DFT results

When Ni_Al at the Σ5 (310)[001] STGB of CsCl-type NiAl (substituting for Al 1.3 Å from the boundary plane, one antisite atom per 0.78 nm²) is calculated with DFT-r2SCAN (remark: not checked against measurements), the energy change on moving the solute from a substitutional site in bulk NiAl to the segregation site is -0.61 eV.
When the in-layer Cr interstitial defect in free-standing ML 2H-WS<sub>2</sub> is calculated with dielectric-dependent range-separated hybrid r2SCAN (remark: the same atoms are lower as another defect; such values missed their lab check), the transition level ε(+/0) measured from the VBM is 0.62 eV, the transition level ε(+/0) measured down from the CBM is 2.30 eV, the absolute (+1/0) transition level (vacuum level = 0) is -5.81 eV, the transition level ε(0/-) measured from the VBM is 2.23 eV, the transition level ε(0/-) measured down from the CBM is 0.70 eV and the absolute (0/-1) transition level (vacuum level = 0) is -4.20 eV.
We ran transition-state theory on optB88-vdW//r2SCAN+rVV10 on dichlorobis(cyclopentadienyl)hafnium adsorbed on a full inhibitor layer of bis(dimethylamino)dimethylsilane (bound by SiMe2(NMe2)2 → SiC6H17N2* + ½ H2; 1.9 per nm²), less one molecule per cell, on bare Ru(0001) surface (1.57 nm² cell, gas at 10 Pa) (remark: not checked against measurements; with estimated vibrations) and found that its log10 θ<sub>eq</sub> of the intact molecule at 250 °C, neglecting reactions is -1.9.
When the reaction SiHCl3(g) → SiCl3* + H* (dissociative adsorption) at two neighbouring top atoms (bare Si and bare Si) on otherwise H-covered 4H-SiC(0001) (0.98 nm² cell) is calculated with ωB97M-V//r2SCAN+rVV10 (remark: not checked against measurements; its electronic state is in doubt), the reactant adsorption energy (negative if bound) is -0.36 eV and the reaction energy relative to the separated reactants is -3.16 eV.
When substitutional Cl on the O site in cubic Y<sub>2</sub>O<sub>3</sub> (with the pure elements as reservoirs) is calculated with r2SCAN with HSE06 band edges (remark: not checked against measurements), the ΔH<sub>f</sub> (E<sub>F</sub> = E<sub>VBM</sub> + E<sub>g</sub>/2) is 2.58 eV and the most stable charge state with the Fermi level at midgap is 1 e.
When a pair made of substitutional N on the O site and interstitial H in monoclinic HfO<sub>2</sub> [#14] (charge -1, spin 1/2, on the O site with 3 Hf at a mean 2.08 Å, about C1 symmetry, nucleus: Hf with 6 O at 2.11 to 2.25 Å, 1 N at 2.15 Å and 1 H at 2.39 Å, with the most spin) is calculated with PBEsol on HSE06 geometries (remark: hardly checked against measurements for such a metal; this charge is never the stable one; the orbital term is left out, and may be large; the isotropic part lacks core polarization), the isotropic hyperfine coupling constant of ¹⁷⁷Hf is -4.96 MHz and the ¹⁷⁷Hf anisotropic hyperfine parameter b (A∥ = a + 2b) is 5.23 MHz.
When an O atom (bonded to 1 In and 3 Zn; 2.96 Å from the defect) at an O vacancy holding two H (charge +2; as one H on metal and a hydroxyl; the missing O was bonded to 2 In and 2 Zn; nearest metals Zn at 2.0 Å, In at 2.1 Å, In at 2.6 Å, Zn at 3.0 Å and Zn at 3.0 Å) in amorphous In-Zn mixed oxide with a molar In-to-Zn ratio of 1:2 is calculated with DFT-r2SCAN (remark: not checked against measurements; a learned potential made the glass; without the cell's charged background, about 0.2 eV higher per unit of positive charge; with the core hole its sign may differ), the initial-state oxygen 1s core-electron binding energy minus its mean value in the film without defects is 0.48 eV and the defect-induced initial-state shift in the O 1s binding energy of the same atom is 0.16 eV.
When the reaction Sc* + HCOOH(g) → Sc(HCOO)* + H* (on O) at a top Sc atom (originally bonded to 5 O) on bare bixbyite Sc2O3(111) (1.67 nm² cell) is calculated with r2SCAN+rVV10 (remark: not checked against measurements; a state may be metastable), the reaction energy of ligand uptake is -2.40 eV.